First-principles data

ωB97M-V//r²SCAN+rVV10 gives the ligand transfer F* + Sn(acac)2 → acac* + SnF(acac), which hands acac to a top Al atom (originally bonded to 5 F) on (01-12) surface of α-AlF3 at its pentacoordinate site (surface area of 1.92 nm² per cell) (remark: r2SCAN+rVV10 missed its lab check on barriers; a higher saddle may lie on the way; a lower path may exist; the saddle covers only a later part of the step; the saddle may be that of another motion) an energy barrier from the start of the reaction path of 0.30 eV, an apparent activation barrier relative to the separated reactants of -1.90 eV and an E_a,overall (largest rise from any state to a later one, incl. desorption) of 1.10 eV.

rev-vdW-DF2//r²SCAN+rVV10 predicts that the etch step (*Si)2(*SiH)SiF + HF(g) + HF(g) → (*Si)(*SiH)SiF2 + *SiH + HF(g) (HF breaking the Si-Si back bond, with a second HF as the proton's relay) on Si(100)-(2×1), with one H on each dimer atom (1.18 nm² cell) (remark: r2SCAN+rVV10 missed its lab check on barriers) has a forward activation barrier starting from the adsorbed reactant of 1.25 eV, an apparent activation barrier relative to the separated reactants of 0.55 eV and a reverse activation energy from an intermediate of 1.56 eV.

HSE06-D3(BJ)//r²SCAN+rVV10 predicts that the etch step (*O)2HfF2 + HF(g) + H2O(g) → (*O)HfF3 + *OH + H2O(g) (HF breaking the Hf-O back bond, with H2O as the proton's relay; once the site has reacted with 1 HF; Hf in place of the reacting Si atom; the site also has a dative bond to *OH) on α-cristobalite SiO2(101) with 4.9 single silanols per nm² (1.63 nm² cell) (remark: r2SCAN+rVV10 missed its lab check on barriers; a lower path may exist; the saddle may be that of another motion) has an activation barrier (from an intermediate) of 0.58 eV, a transition state energy E_TS referenced to the free reactants of -0.94 eV, a reverse activation energy from an intermediate of 0.24 eV and an effective activation energy E_a,eff (largest rise from any state to any subsequent state, desorption included) of 1.07 eV.

r²SCAN+rVV10 gives the reaction Mo(C6H6)2 → C12H11Mo* + H* (by C-H scission) at a full inhibitor layer of bis(dimethylamino)dimethylsilane (bound by SiMe2(NMe2)2 → SiC4H12N* + C2H6N*; 1.3 per nm²) on bare W(110) surface (A = 1.48 nm² per cell) (remark: not checked against measurements; the inhibitors move aside, over an unknown barrier) an E_TS − E_IS, with the adsorbed state as initial state (IS) of 1.13 eV.

r²SCAN+rVV10 predicts that the reaction SiH3CH3(g) → SiH2CH3* + H* (dissociative adsorption; SiH2CH3 goes to the Sn atom and H to the Si atom) at the two atoms of one dimer (bare Si and bare Sn) on clean Si(001) 2×1 (A = 2.36 nm² per surface cell) (remark: this method missed its lab check on barriers; the saddle covers only part of the step) has a surface reaction barrier from the adsorbed reactant, E_act of 0.27 eV and a relative energy of the transition state (zero = separated reactants) of -0.37 eV.

HSE06-D3(BJ)//r²SCAN+rVV10 with a CCSD(T) cluster correction gives the etch step (*N)2(*NH)SiF + HCl(g) → (*N)2SiClF···*NH2 (HCl adding across the Si-N back bond (to *NH)) on β-Si3N4(0001) with 6.0 OH and 6.0 NH per nm² (1.50 nm² cell) (remark: r2SCAN+rVV10 missed its lab check on barriers; the surface is metastable, as it has a lower form) an E(TS) − E(adsorbed reactants) of 1.22 eV, a transition state energy E_TS referenced to the free reactants of 1.00 eV, a reverse activation energy from an intermediate of 0.33 eV and an effective barrier (largest energy rise from an earlier to a later state along the pathway) of 1.22 eV.

optB88-vdW//r²SCAN+rVV10 gives the reaction C2H5S* + H2 → EtSH + H* at a full inhibitor layer of ethanethiol (bound by EtSH + OH* → C2H5S* + H2O; 4.5 per nm²) on OH-terminated amorphous Al2O3 (7.2 OH nm⁻²) (A = 1.11 nm² per cell) (remark: r2SCAN+rVV10 missed its lab check on layers' densities and losses; an approximate top, which may be no true saddle; one patch of a glass that a learned potential made; the slab has a lower form) an E_TS − E_IS, with the adsorbed state as initial state (IS) of 1.56 eV and a ΔE_TS (vs. separated reactants) of 1.48 eV.

HSE06-D3(BJ)//r²SCAN+rVV10 predicts that the etch step *ZrBr + HBr(g) → *ZrBr-Br + H (on 1 O) (HBr splitting its H-Br bond; once the site has reacted with 1 HBr) on m-ZrO2(-111), clean surface (surface area of 1.33 nm² per cell) (remark: not checked against measurements; a barrierless path may exist; a higher saddle may lie on the way; the saddle covers only a later part of the step) has an E_a from an intermediate of 0.35 eV and an apparent activation barrier relative to the separated reactants of -0.52 eV.

optB88-vdW//r²SCAN+rVV10 gives the reaction OH* + EtSH → SEt* + H2O (EtSH = ethanethiol) on OH-terminated amorphous HfO2 (6.7 OH nm⁻²) (A = 1.19 nm² per cell) (remark: r2SCAN+rVV10 missed its lab check on barriers; an approximate top, which may be no true saddle; one patch of a glass that a learned potential made) an E_TS − E_IS, with the adsorbed state as initial state (IS) of 0.48 eV and a ΔE_TS (vs. separated reactants) of -0.51 eV.

optB88-vdW//r²SCAN+rVV10 predicts that the reaction Ru(PhEt)(Et-chd) → RuC8H12* + C8H10* (Ru(PhEt)(Et-chd) = (1-ethyl-1,4-cyclohexadiene)(ethylbenzene)ruthenium) on amorphous Ta2O5 with 4.7 OH per nm² (1.27 nm² cell) (remark: r2SCAN+rVV10 missed its lab check on barriers; a lower path may exist; crowded by its periodic images; one patch of a glass that a learned potential made; the saddle may be that of another motion; the slab has a lower form) has an E_TS − E_IS, with the adsorbed state as initial state (IS) of 1.69 eV and a ΔE_TS (vs. separated reactants) of 0.04 eV.

rev-vdW-DF2//r²SCAN+rVV10 gives the reaction Mo(PhEt)2 → Mo(PhEt)* + PhEt (Mo(PhEt)2 = bis(ethylbenzene)molybdenum) on AlN(0001) with every outermost Al atom capped, 75% by NH2 and 25% by NH3 (A = 1.00 nm² per cell) (remark: r2SCAN+rVV10 missed its lab check on barriers; a lower path may exist; from a constrained structure, not a true saddle; the polar slab has an unscreened field) an E_TS − E_IS, with the adsorbed state as initial state (IS) of 1.45 eV.

HSE06-D3(BJ)//r²SCAN+rVV10 gives the reaction PH3(g) → PH2* + H* (dissociative adsorption) at the two atoms of one dimer (bare Si and bare Si) on clean Si0.25Ge0.75(001)-(2×1) (A = 2.51 nm² per surface cell) (remark: r2SCAN+rVV10 missed its lab check on barriers; one random arrangement of the alloy) a surface reaction barrier from the adsorbed reactant, E_act of 0.83 eV, a relative energy of the transition state (zero = separated reactants) of -0.56 eV and a reverse reaction barrier of 1.78 eV.

rev-vdW-DF2//r²SCAN+rVV10 predicts that the ligand transfer F* + Si(CH3)4 → CH3* + SiF(CH3)3, which hands CH3 to a top Zn atom (originally bonded to 5 F) on ZnF2(110) facet (surface area of 1.65 nm² per cell) (remark: r2SCAN+rVV10 missed its lab check on barriers) has a forward activation barrier starting from the adsorbed reactant of 1.60 eV, an apparent activation barrier relative to the separated reactants of 0.86 eV, an E_a,rev (from the adsorbed products) of 1.29 eV and an E_a,overall (largest rise from any state to a later one, incl. desorption) of 1.60 eV.

optB88-vdW//r²SCAN+rVV10 predicts that the reaction Hf(NMe2)4 → Hf(NMe2)3* + NMe2* (Hf(NMe2)4 = tetrakis(dimethylamido)hafnium) on bare NiAl(110) (0.92 nm² cell) (remark: r2SCAN+rVV10 missed its lab check on barriers; crowded by its periodic images; the saddle may be that of another motion) has an E_TS − E_IS, with the adsorbed state as initial state (IS) of 0.77 eV and a ΔE_TS (vs. separated reactants) of -1.60 eV.

RPBE//r²SCAN+rVV10 predicts that the ligand transfer F* + AlCl(CH3)2 → CH3* + AlFCl(CH3), which hands CH3 to a top Al atom (originally bonded to 4 F and 2 O) on amorphous form of AlOF (surface area of 1.39 nm² per cell) (remark: r2SCAN+rVV10 missed its lab check on barriers; a higher saddle may lie on the way; a lower path may exist; one site of one small amorphous model; other bonds change too; the barrier may be largely the molecule's release from another site; the starting site has a lower form) has a forward activation barrier starting from the adsorbed reactant of 3.06 eV.

rev-vdW-DF2//r²SCAN+rVV10 gives the reaction SiCl4(g) → SiCl3* + Cl* (dissociative adsorption) at neighbouring atoms of two dimers in one row (bare Ge and bare Ge) on otherwise hydrogen-terminated Si(001) 2x1 surface (A = 2.36 nm² per surface cell) (remark: r2SCAN+rVV10 missed its lab check on barriers; a barrierless path may exist) a surface reaction barrier from the adsorbed reactant, E_act of 0.22 eV, a relative energy of the transition state (zero = separated reactants) of -0.15 eV, a reverse reaction barrier of 1.78 eV and an overall reaction barrier, maximum energy rise from any state to a subsequent state of 0.22 eV.